Computed values

* isolated system of one neutral helium atom and one neutral iridium atom, lowest electronic state found, relative to the separated-atom limit: scalar-relativistic r2SCAN (remark: not checked against measurements) interaction energy (0.1 Å apart) 9432.0 eV, interaction energy (0.125 Å apart) 6434.5 eV, interaction energy (0.15 Å apart) 4584.9 eV, interaction energy (0.2 Å apart) 2535.3 eV, interaction energy (0.25 Å apart) 1543.5 eV, interaction energy (0.3 Å apart) 1011.8 eV